Simulation summary

| formula | symmetry | case | functional | result |
|---|---|---|---|---|
| La₂Y₄Sn₃O₂ (lanthanum yttrium tin oxide) | I4/mmm | (101) surface, film 4.6 angstroms in thickness | r2SCAN+rVV10 | density of states within about 0.2 eV of the Fermi level 0.791 states/eV per atom |
| MgSc4Ag5 | P4/mmm | (101) surface, 9.8 Å film | r2SCAN+D3(BJ)-ATM | density of states within about 0.2 eV of the Fermi level 0.822 states/eV per atom |
| U₂SbAsSe₂ | P2₁/m | (010) surface, film 6.0 angstroms in thickness | DFT-LDA | density of states within about 0.2 eV of the Fermi level 2.614 states/eV per atom; spin polarisation near the Fermi level 95.71 %; largest spin moment on one atom 2.139 μB |
| ScZr₄Ru₅ intermetallic | P4/mmm | (110) surface, film 6.8 angstroms in thickness | GGA-PBEsol | density of states within about 0.2 eV of the Fermi level 1.005 states/eV per atom |
| In₃AsSb₂ | Cmc2₁ | (100) surface, film 8.7 angstroms in thickness | r²SCAN | density of states within about 0.2 eV of the Fermi level 0.278 states/eV per atom |
| Co5NiGa6 | Cmmm | (010) surface, 18.1 Å film | HSE | density of states within about 0.2 eV of the Fermi level 0.191 states/eV per atom; spin polarisation near the Fermi level 24.41 %; largest spin moment on one atom 1.760 μB |
| Zn₂ZrGe₂ (zinc zirconium germanide) | Cmcm | (001) surface, film 9.5 angstroms in thickness | r2SCAN+D3(BJ)-ATM | density of states within about 0.2 eV of the Fermi level 0.442 states/eV per atom |
| TiAlN (titanium aluminum nitride) | I4̄m2 | (100) surface, film 8.3 angstroms in thickness | HSEsol | density of states within about 0.2 eV of the Fermi level 0.360 states/eV per atom |
| MgNi₂In intermetallic | - | thin (101̄0)-oriented layer, ~11 Å thick, indexed on the ordered crystal's axes | HSE | density of states within about 0.2 eV of the Fermi level 0.476 states/eV per atom |
| Y₃Ag₂Si₄ (yttrium silver silicide) | C2/m | - | HSE | density of states within about 0.2 eV of the Fermi level 0.267 states/eV per atom |
| PdAu₄In intermetallic | C2/m | - | r2SCAN+SOC | density of states within about 0.2 eV of the Fermi level 0.297 states/eV per atom |
| Nb₆Mo₅Rh intermetallic | Immm | (001) surface, film 13.5 angstroms in thickness | r²SCAN | density of states within about 0.2 eV of the Fermi level 0.752 states/eV per atom |